Calculated properties

PET-MAD-S 1.6 (machine-learned potential) predicts that Nb3InN [#63] has a lowest optical phonon at the zone centre (negative if imaginary) of 75.44 cm⁻¹. PET-OMAD-S (machine-learned potential) gives TlRhS2 [#160] a lowest optical phonon at the zone centre (negative if imaginary) of 42.07 cm⁻¹. SevenNet-l3i5 (machine-learned potential) predicts that Au3VS3Te [#160] has a lowest optical phonon at the zone centre (negative if imaginary) of -28.04 cm⁻¹. PBEsol gives UCo2Ge2 [#139] (+2.4% biaxial strain in the (001) plane) a lowest optical phonon at the zone centre (negative if imaginary) of 94.28 cm⁻¹. PET-OMAD-S+D3(BJ) (machine-learned potential) gives C22F14 [C2/m] (at 2 GPa) a lowest optical phonon at the zone centre (negative if imaginary) of 36.13 cm⁻¹. PBEsol gives BeIn2SiN4 [I-42m] a lowest optical phonon at the zone centre (negative if imaginary) of 152.7 cm⁻¹, a mean electronic relative permittivity of 6.336 and a long-wavelength refractive index (mean over directions) of 2.517. PET-MAD-S 1.6+D3(BJ) (machine-learned potential) gives In3Al5Sb7As [#160] a lowest optical phonon at the zone centre (negative if imaginary) of 20.78 cm⁻¹. PBEsol gives BaFeTeO6 [P312] a lowest optical phonon at the zone centre (negative if imaginary) of 92.39 cm⁻¹. r2SCAN gives Ti2N2S [#36] a lowest optical phonon at the zone centre (negative if imaginary) of 77.62 cm⁻¹, a mean electronic relative permittivity of 7.181 and a long-wavelength refractive index (mean over directions) of 2.680. PET-OMAD-S (machine-learned potential) gives AuAlGeSe4 [#82] a lowest optical phonon at the zone centre (negative if imaginary) of 35.53 cm⁻¹. PET-OMat-S (machine-learned potential) gives HfTi2Si3 [P-1] a lowest optical phonon at the zone centre (negative if imaginary) of 114.0 cm⁻¹. PBEsol gives YTi3N4 [#194] a lowest optical phonon at the zone centre (negative if imaginary) of 87.53 cm⁻¹.